orthorhombic P$_{2}$W(010) surface, film 5.6 angstroms in thickness / PBE / workfunction: 5.1 eV
IrO$_{2}$, (100)-cut slab, roughly 11 Å in thickness, outermost O sites occupied by S / r²SCAN+SOC / workfunction: 5.5 eV
β-BFe(010) surface (space group Pnma), film 8.8 angstroms in thickness / RPBE / workfunction: 4.7 eV; vs measured: BFe (Pnma): work function 3.6 eV
SrFe2As2 (space group I4/mmm), (101) surface, 11.3 Å film / WC (remark: doubtful) / workfunction: 4.2 eV
NaTl, (001)-cut slab, roughly 8 Å in thickness, outermost Na sites occupied by Ag / PBE+D3 / workfunction: 3.8 eV
Td-IrTaTe$_{4}$, free-standing 2D crystal, 1-layer slab / PBE+D3(BJ) (remark: doubtful) / workfunction: 4.4 eV
N$_{4}$NbTi$_{3}$(100) surface (space group I4/mmm), film 6.4 angstroms in thickness / optB88-vdW / workfunction: 3.2 eV
FeMoPt$_{2}$(110) surface (space group P4/mmm), film 5.7 angstroms in thickness / PBEsol / workfunction: 5.0 eV